First-principles data

formula; case; functional; remark; result
otherwise H-covered Si(001)-2×1; band of the scissor of BH2 bonded to Ge and Si (one mode per cell) at the reacting site after the step BH3(g) → BH2* + H* (at the two atoms of one dimer (bare Si and bare Ge)), 2.4 nm² cell; r2SCAN+rVV10; the product may have lower forms; "harmonic frequency ω 1076 cm-1; ω_harm (D in place of H) 811 cm-1"
α-cristobalite SiO2(101) surface with 4.9 single silanol groups per nm²; "band of the Hf-O stretch of OH bonded to Hf (mixed with the Zr-O stretch of O bonded to Hf and Zr; one mode per cell) at the reacting site after the step Hf-O-H* + ZrCl4 → Hf-O-ZrCl3* + HCl (earlier: HfCl4 binds at O-H and loses Cl as HCl, then H2O replaces the grafted group's Cl with OH, releasing HCl (three times)), 1.6 nm² cell"; rev-vdW-DF2; "such values missed their lab check in r2SCAN+rVV10; the product may have lower forms"; harmonic frequency ω 623 cm-1